1. Hf2TiS3Se3, sheet, on the lattice of Hf2ZrS3Se3: DFT (LDA) electron affinity 5.52 eV
2. Ge2SeTe, 2D sheet: PBE0@PBE electron affinity 3.05 eV
3. MgSn2O3, sheet: DFT-PBE electron affinity 2.61 eV
4. Bi4S3Te3, sheet: PBE+D4 electron affinity 4.86 eV
5. W2S3Se, sheet: DFT-PBE (remark: doubtful) electron affinity 3.58 eV
6. Bi3AsSe3Te3, sheet: DFT-PBE (remark: doubtful) electron affinity 4.75 eV
7. Bi2GeSeTe3, 2D sheet: DFT (LDA) (remark: doubtful) electron affinity 4.54 eV
8. MoTe4W, 2D sheet: BLYP electron affinity 3.26 eV